Computed values

Calculations on monoclinic BaSn(OH)6 (barium stannate trihydrate) (space group P21/c) with HSE06 yield a calculated direct gap Eg^dir of 5.69 eV, a calculated Eg^SOC of 5.64 eV and a calculated smallest same-k valence-to-conduction gap with SOC of 5.68 eV.